DFT results

crystal & symmetry & functional & elastic Debye temperature θ$_D$ [K] \\
\hline
Rh4Sn3Pb5 & P-43m & HSE06 & 180.8 \\
CdHgZn2Se4 & Amm2 & PBEsol & 206.0 \\
trigonal IrAgRb$_2$Cl$_6$ & P-3m1, No. 164 & PBEsol & 120.6 \\
cubic AlCuPdIr & F-43m, No. 216 & PBEsol & 360.0 \\
rhombohedral SnTiMg$_2$O$_6$ & R3, No. 146 & PBEsol & 611.2 \\
tetragonal Sn$_2$BeMgP$_4$ & I-4, No. 82 & PBEsol & 364.9 \\
tetragonal MgSr$_2$Ba & P4mm, No. 99 & PBEsol & 154.8 \\
monoclinic TiSrF$_5$ & C2/c, No. 15 & SevenNet-0+D3(BJ) (machine-learned potential) & 318.4 \\
tetragonal KFr$_2$H$_3$ & I4/mmm, No. 139 & LDA+SOC & 152.2 \\
monoclinic In$_2$SrBa$_2$P$_4$ & C2/m, No. 12 & PET-MAD-S 1.6 (machine-learned potential) & 250.9 \\
trigonal CaBa$_2$Te$_3$ & P-3m1, No. 164 & LDA & 198.6 \\
Nb2PtAl3 & Cmmm & HSE06 & 427.1 \\